Calculated properties

Q: What does MVS give for Ag2 Ba1 Ge2 [I4/mmm] (under uniaxial strain of +2.4% in the [100] direction)?
A: The density of states within about 0.2 eV of the Fermi level is 0.368 states/eV per atom.

Task: estimate the GGA-PBEsol result for Mn1 Pd1 Pt2 Ru8 [Amm2] (using the MnFe8Pt2Pd cell parameters).
Answer: density of states within about 0.4 eV of the Fermi level 0.968 states/eV per atom, spin polarisation near the Fermi level 1.51 % and largest spin moment on one atom 1.954 μB

Q: What does GGA-PBEsol give for Ag6 Ba2 In1 [P-3m1]?
A: The reflectance at 589 nm is 67.39 %, the refractive index at 589 nm is 1.607, the extinction coefficient at 589 nm is 3.594, the refractive index at 193 nm is 0.890 and the extinction coefficient at 193 nm is 1.449.

Task: estimate the GGA-PBEsol result for Fe1 Mn3 Pd4 [P4/mmm] (remark: not the ground state).
Answer: density 9.525 g/cm³, mean distance to the nearest neighbour 2.658 Å, lattice constant a 2.835 Å, lattice constant c 14.01 Å and mean distance from the Pd site to its first shell of neighbours 2.768 Å